First-principles data

Cu₂UO₂(PO₄)₂ in C2/m, No. 12, single Cu ↔ U site swap, charge: 0 by r²SCAN (remark: ends as another defect, in which an exchanged atom lies far from the site that it was given) => ΔE for site exchange of a nearby atom pair 4.45 eV
ZrTiO₄ (zirconium titanate) in P2/c, No. 13, (101̄) facet, terminated by O over ZrTiO₂ by r²SCAN => surface energy 1.47 J/m^2
h-boron nitride, N vacancy by r²SCAN => charge-state transition level (+1/0) referenced to the VBM 2.74 eV, charge-state transition level (0/-1) referenced to the VBM 3.75 eV
bixbyite In2O3 in Ia-3, C on O's site next to Ti on In's site by HSE (remark: C_O–Ti_In(+7) has rearranged away from the named sites; the host may rearrange around C_O–Ti_In(+7); C_O–Ti_In(+7) may not be converged; the host may rearrange around C_O–Ti_In(+5); C_O–Ti_In(+5) may not be converged) => charge-state transition level (+7/+5) referenced to the VBM 1.15 eV, charge-state transition level (+7/+5) under the CBM 1.45 eV